Simulation summary

We ran optB88-vdW//rev-vdW-DF2 on the reaction PO* → O* + P* on Al/Sc-terminated Al3Sc(111) (remark: not checked against measurements) and found that its reaction energy (each species adsorbed separately) is -2.11 eV. When an ordered monolayer of the sulfonic acid C12H26O3S (R-SO3H → RSO3* + ½ H2, R = dodecyl) on bare Cu(100) (3.94 molecules per nm², 1 per cell) is calculated with rev-vdW-DF2 (remark: this kind of calculation missed its lab check; such changes were mostly too negative), the change in work function on coating is -1.96 eV. When a cerium-on-boron substitution in h-BN is calculated with HSE06 (remark: not checked against measurements), the highest stable charge is 1 e. When an isolated Cu adatom on Ti(0001) under 3% biaxial tensile strain is calculated with RPBE (remark: the same calculation in r2SCAN+rVV10 missed its lab check on metal adatoms), the adsorption energy from the free atom (negative if bound) is -3.002 eV. When titanium at a Σ5 (001) twist grain boundary in face-centered cubic rhodium (on Rh sites, solute coverage 1.38 atoms/nm²) is calculated with PBEsol + Landauer transport (remark: the same calculation in r2SCAN missed its lab check on pure metals' clean boundaries; may not be converged), the specific resistance added to the clean boundary's is 0.050 fΩ m², the specific resistance is 0.472 fΩ m², the mean electron reflection probability is 52.7 % and the Landauer conductance per area is 1.118 ×10¹⁵ S/m². When Y/Ta co-doped tetragonal ZrO2 (P42/nmc) with 3.12% Y and 3.12% Ta on the cation sites (no applied stress, one SQS realization with cell contents Zr30YTaO64) is calculated with r²SCAN (remark: the same calculation in r2SCAN+rVV10 missed its lab check; functionals disagree widely), the mean static permittivity (at fixed strain) is 94.0, the lowest principal static permittivity (at fixed strain) is 19.8, the middle principal static permittivity (at fixed strain) is 82.1 and the highest principal static permittivity (at fixed strain) is 180.2. We ran r2SCAN+rVV10//rev-vdW-DF2 on the reaction N2* → 2 N* on Mo(110) precovered with 5.3 CN per nm² (1.12 nm² cell) (remark: not checked against measurements; the layer rearranges into a higher form than its reference, and a lower one may exist) and found that its reaction energy (each species adsorbed separately) is -2.04 eV. We ran LAK on Ti3AlC2 MAX phase (after r2SCAN structural relaxation) and found that its ballistic conductance per area (across the (0001) plane) is 0.168 ×10¹⁵ S/m², its ballistic conductance per area (across the (10-10) plane) is 0.449 ×10¹⁵ S/m², its ballistic conductance per area (across the (11-20) plane) is 0.435 ×10¹⁵ S/m² and its ballistic conductance per area (across the (10-11) plane) is 0.446 ×10¹⁵ S/m². When gaseous AlMe2(NEt2) (name: (diethylamido)dimethylaluminium) is calculated with ωB97X-D3(BJ), the Hirshfeld charge on the Al atom is 0.56 e, the Hirshfeld charge on each methyl ligand is -0.19 e and the Hirshfeld charge on the diethylamido ligand is -0.18 e. We ran harmonic transition-state theory on rev-vdW-DF2 on the reaction Nb(N(CH3)2)2* → Nb(CH3NCH2)(N(CH3)2)* + H* on Si-terminated NbSi2(10-12) (remark: this method missed its lab check on barriers) and found that its log10 of the forward rate constant in s⁻¹ (200 °C) is 3.2, its log10 of the forward rate constant in s⁻¹ (300 °C) is 5.1, its log10 of the forward rate constant in s⁻¹ (400 °C) is 6.4 and its log10 of the backward rate constant in s⁻¹ (300 °C, per site at unit coverages) is 3.3. We ran HISS on near-interface V_N, Si3N4 on the polar faces of GaN (interface 2, GaN (000-1) (N face)/amorphous Si3N4, d = 1.4 Å into the Si3N4, site bonded to 3 Si atoms, Fermi level at the VBM of GaN, against N2 molecules) (remark: one site in one model; not checked against measurements) and found that its formation energy (charge +1) is -0.02 eV and its formation energy (charge 0) is 3.63 eV. We ran detailed balance with unit sticking on r2SCAN+rVV10//rev-vdW-DF2 on surface-bound SiCl3CH3 on silicon-terminated CoSi2(111) (remark: the same calculation in rev-vdW-DF2 missed its lab check on binding energies) and found that its log10 of the desorption rate constant in s⁻¹ (200 °C) is 12.2, its log10 of the desorption rate constant in s⁻¹ (300 °C) is 12.8 and its log10 of the desorption rate constant in s⁻¹ (400 °C) is 13.1. When Al on Si's site next to interstitial Ni in diamond cubic Si [Fd-3m] (charge 0, spin 1/2, about Cs symmetry, nucleus: Si with 1 Ni at 2.32 Å and 4 Si at 2.35 to 2.45 Å, 2.32 Å from the atom with the most spin) is calculated with PBEsol on HSE06 geometries, the net spin on the atom (in its Voronoi cell) is 0.050 electrons. We ran r2SCAN+rVV10 on a free-standing HfO2 slab (parent phase: polar orthorhombic Pca21, orientation: (010), cation layers: 6) (c as the polar axis, biaxial strain of +3%, no adsorbates) (remark: not checked against measurements; it may have no barrier to the lower form; only metastable; the k-mesh can miss a band edge) and found that its ionisation energy (mean of both faces) is 7.45 eV, its electron affinity (mean of both faces) is 3.29 eV and its theoretical band gap (counting any surface states) is 4.16 eV. We ran r2SCAN-D4//ωB97X-D3(BJ) on the gas-phase ion-pair formation e⁻ + Rh(O2CH)3 → Rh(O2CH)2⁻ + O2CH⁺ (rearranged) + e⁻ (remark: not checked against measurements) and found that its thermochemical threshold energy at 0 K is 9.08 eV. When aqueous [TiF3(OH)2]⁻ (trigonal bipyramidal, singlet) is calculated with B3LYP-D4/C-PCM with 12 explicit outer waters, the mean bond length from Ti to F is 1.875 Å, the mean bond length from Ti to hydroxide is 1.835 Å, the number of hydrogen bonds donated to the outer waters is 2 and the number of hydrogen bonds accepted from the outer waters is 6. When the reaction O-H* + HfCp2Me2 → O-Hf(C5H5)Me2* + CpH (HfCp2Me2 = bis(cyclopentadienyl)dimethylhafnium) on OH-terminated a-MoO3 (4.1 OH/nm²) as a model for molybdenum native oxide (slab cell with a surface area of 1.46 nm²) is calculated with optB88-vdW//r2SCAN+rVV10 (remark: not checked against measurements; one patch of a glass that a learned potential made), the reaction energy (from the separated reactants to the separated products) is -0.89 eV. We ran binary-encounter-Bethe (BEB) theory on Hartree-Fock orbitals with an ωB97M-V threshold on gaseous Ru(EtCp)Et(CO)2 (name: dicarbonyl(ethyl)(ethylcyclopentadienyl)ruthenium) (remark: not checked against measurements; Hartree-Fock's electronic state may differ from DFT's) and found that its electron-impact ionization rate coefficient (Maxwellian electrons, kT = 2 eV) is 8.8e-16 m³/s, its electron-impact ionization rate coefficient (Maxwellian electrons, kT = 3 eV) is 6.1e-15 m³/s, its electron-impact ionization rate coefficient (Maxwellian electrons, kT = 5 eV) is 3.8e-14 m³/s and its electron-impact ionization rate coefficient (Maxwellian electrons, kT = 10 eV) is 2e-13 m³/s. We ran RPBE on r2SCAN+rVV10 geometries on an orthorhombic (Pca2_1) HfO2(111) ferroelectric capacitor with Ru(0001) electrodes at zero bias (6 cation planes thick, hcp Ru strained to fit the film, abrupt single-domain model, polarization counted from cubic fluorite, polarized from bottom to top, with one O vacancy in the outermost layer at the bottom interface, one per 45 Å², neutral cell) (remark: not checked against measurements) and found that its vacancy formation energy (relative to O2 at 0 K, uncorrected) is 3.17 eV. We ran PBE0-D3(BJ)/SMD//B3LYP-D4 with no outer waters on the aqueous conversion of [Mn(HO2)2(H2O2)(OH)(H2O)2] (octahedral, quintet, ligand bound by 2 O and 1 OH, protonated at O ×3 and coordinated O) to [Mn(HO2)3(H2O)3] (octahedral, quintet, ligand bound by 3 O, protonated at O ×3) (balanced by liquid water; ligand, in any protonation state: peroxide) (remark: not checked against measurements) and found that its standard Gibbs energy change at 25 °C is -3.8 kJ/mol. We ran r2SCAN on HSE06 geometries on a complex of a vacant carbon site and an oxygen-on-carbon substitution in 4H-SiC (4H polytype, charge -1, spin 1/2, on the hexagonal site of C and the quasi-cubic site of C, about Cs symmetry, nucleus: C with 4 Si at 1.84 to 2.19 Å, 2.19 Å from the atom with the most spin, mean of 2 alike) (remark: in a test radical the isotropic part was over 25% off the all-electron value) and found that its isotropic ¹³C hyperfine coupling a is 70.6 MHz and its axial ¹³C hyperfine coupling b (A∥ = a + 2b) is 4.84 MHz. When the aqueous cleavage of the Si-Si bond of Si(SiH3)3-SiH3 (a cluster model of silicon) by HF (3 further explicit waters, etchant at 1 mol/L, associative path) is calculated with LC-ωPBE-D3(BJ)/SMD//B3LYP-D4 (remark: this method missed its lab check), the Gibbs energy barrier at 25 °C (largest rise from the reactants or any minimum reached first) is 156.8 kJ/mol and the log10 of the Eyring rate per bond in s⁻¹ (25 °C, 1 mol/L of etchant) is -14.7. When interstitial hydrogen at the (101) twin boundary in C54 TiSi2 (area per solute 0.80 nm², axis convention a < b < c) is calculated with GGA-PBEsol (remark: not checked against measurements), the segregation energy from an interstitial site in bulk TiSi2 (negative if bound) (most stable site) is 0.10 eV. When bis(cyclopentadienyl)cobalt adsorbed on Cu2O(100) with 5.6 bridging OH per nm² (a model of copper's native oxide) (1.43 nm² cell, gas at 10 Pa) is calculated with transition-state theory on optB88-vdW//r2SCAN+rVV10 (remark: not checked against measurements), the log10 of the equilibrium fractional coverage by the intact molecule, ignoring reactions (250 °C) is -5.9. We ran HSE06 on r2SCAN geometries on an O atom (bonded to 1 In and 3 Zn; 3.93 Å from the defect) at an O vacancy holding two H (charge 0; as two H on metals; the missing O was bonded to 2 Ga and 1 Zn; nearest metals Zn at 1.9 Å, Ga at 1.9 Å, Ga at 2.1 Å, Ga at 3.0 Å and Ga at 3.1 Å) in amorphous 1:1:4 indium-gallium-zinc oxide (remark: such values missed their lab check; a learned potential made the glass; includes a lasting rearrangement of the glass) and found that its quadrupole coupling C_Q of ¹⁷O is 3.22 MHz. When Hf(OMe)4 adsorbed on bare W(110) (intact molecule, surface coverage 0.88 nm^-2) is calculated with rev-vdW-DF2 (remark: the same calculation in r2SCAN+rVV10 missed its lab check; counts from the monomer, though the vapour can be largely dimers), the adsorption energy (negative if bound) is -3.25 eV. We ran PBEsol on r2SCAN+rVV10 geometries on Al/Nb-substituted SrTiO3 in the perovskite structure (1 Ti-site Al and 1 Ti-site Nb per 8 f.u.) (lowest-energy ordering sampled, stress-free Pm structure, pseudocubic axes labeled so that a ≤ b ≤ c) (remark: not checked against measurements) and found that its mean Born effective charge of O along a is -3.04 e, its mean Born effective charge of O along b is -3.04 e and its mean Born effective charge of O along c is -3.10 e. When an O atom (neighbours Zn at 1.99 Å (which has 4 O), Zn at 2.01 Å (4 O), In at 2.13 Å (6 O), In at 2.24 Å (5 O); 3.48 Å from the defect) at an O vacancy holding one H (charge 0; as H on metal; the missing O was bonded to 2 In, 1 Ga and 1 Zn; nearest metals In at 1.7 Å, In at 1.8 Å, Ga at 2.5 Å, Zn at 2.6 Å and Zn at 3.2 Å) in amorphous 2:1:3 indium-gallium-zinc oxide is calculated with HSE06 on r2SCAN geometries (remark: not checked against measurements; a learned potential made the glass; this form is never the stable one in HSE06), the isotropic ¹⁷O hyperfine coupling is -26.6 MHz, the principal ¹⁷O hyperfine value (smallest in size) is -17.4 MHz, the principal ¹⁷O hyperfine value (middle in size) is -17.5 MHz and the principal ¹⁷O hyperfine value (largest in size) is -44.8 MHz. When the gas-phase reaction TiH4 + H2S → TiH3(SH) + H2 is calculated with r2SCAN-D4//PBE0-D3(BJ) (remark: not checked against measurements), the reaction enthalpy at 298 K is -153.7 kJ/mol. When the gas-phase reaction Al(CH3O)I2 → AlHI2 + HCHO is calculated with PBE0-D3(BJ) (remark: the same calculation in ωB97M-V missed its lab check on main-group barriers; the saddle lies below the separated products), the activation enthalpy at 298 K (one step) is 181.0 kJ/mol and the activation entropy at 298 K and 1 bar (one step) is -9 J/(mol K). When a Zn atom (neighbours O at 1.94, 1.99, 2.02 and 2.02 Å; nearest metal Zn at 2.89 Å; 4.64 Å from the defect) at an O vacancy (charge +1; the missing O was bonded to 2 Ga and 1 Zn; nearest metals Ga at 1.5 Å, Zn at 2.3 Å, Ga at 2.4 Å, Ga at 3.0 Å and Ga at 3.1 Å) in amorphous Ga-Zn mixed oxide with a molar Ga-to-Zn ratio of 2:1 is calculated with LAK on r2SCAN geometries (remark: not checked against measurements; a learned potential made the glass; the isotropic part lacks core polarization; this form is never the stable one in HSE06), the isotropic ⁶⁷Zn hyperfine coupling is 11.2 MHz, the principal ⁶⁷Zn hyperfine value (smallest in size) is 10.4 MHz, the principal ⁶⁷Zn hyperfine value (middle in size) is 11.0 MHz and the principal ⁶⁷Zn hyperfine value (largest in size) is 12.3 MHz. When a complex of a strontium-on-hafnium substitution and a nitrogen-on-oxygen substitution in ordered Hf0.5Zr0.5O2 [Pc, monoclinic] (polar orthorhombic phase, Hf and Zr in alternate (001) planes, charge 0, at a 3-fold site of O, C1 symmetry, local vibrational mode: the only one, mainly a stretch of O-N) is calculated with r²SCAN (remark: its lab check passed, but had no case like this), the harmonic wavenumber is 1012 cm-1, the harmonic wavenumber (¹⁵N in place of ¹⁴N at the defect's N) is 994 cm-1 and the harmonic wavenumber (¹⁸O in place of ¹⁶O at an O 1.39 Å from the defect's N) is 986 cm-1.